DFT results

r2SCAN+rVV10 run on Ti5MnPt6 (Immm) finished: net magnetic moment μ = 0.5 μB per atom
DD-r2SCANH run on two-layer pseudowollastonite (CaSiO₃) (C2/c, no. 15), boron-on-silicon substitution (B_Si) (site 1 of 2), 1 in 6 finished: theoretical energy gap between occupied and unoccupied states = 4.910 eV, total spin moment per cell = 1 μ_B, largest on-site spin moment = 0.448 μ_B
SevenNet-l3i5 (machine-learned potential) run on V₂MoOs (Fm-3m, no. 225) finished: volume per atom = 14 Å^3/atom
r2SCAN run on ZrNi₃Ge₂ (P6₃/mmc, no. 194), (10-10) face, 6.8 Å film finished: density of states N(E) averaged over approximately E_F ± 0.2 eV = 0.625 states/eV per atom
OFR2 run on NaGeBiTe₃ (P3m1, no. 156) finished: theoretical lowest direct band-gap energy E_dir = 1.240 eV
mBEEF run on K2HF (P4/mmm), Ba substituting for K (next to 4 F and 2 H), 1 in 16 (remark: doubtful) finished: total spin moment per cell = 0.999 μ_B
r2SCAN+SOC run on Pt₃In (I4/mmm, no. 139) finished: theoretical band gap E_g = 0.0 eV; vs expt.: Pt3In (Cu3Au type, Pm-3m): band gap 0 eV (a metal, no gap)
SevenNet-0 (machine-learned potential) run on ordered ZrIrSi₀.₇₅Ge₀.₂₅ (Pm, no. 6) finished: formation energy = -1.1 eV atom⁻¹